Calculated properties

Compound	Case	Method	Minimum O-Ta distance between adsorbate O and surface Ta [Å]
OH on clean TaC(100)	coverage 0.78 per nm², intact	RPBE	1.96